First-principles data

CuZnF4 [I-4] by r2SCAN → effective density of states for holes at T = 300 K 8e+20 cm^-3, separation of the two highest valence bands in the VBM spin channel 0.63 eV, E_VBM − E_VBM(opposite spin) 0.27 eV